When GeSi2 [P3m1] (-1.6% biaxial strain in the (11-20) plane) is calculated with PET-OMAD-S (machine-learned potential), the lowest optical phonon at the zone centre (negative if imaginary) is 65.12 cm⁻¹.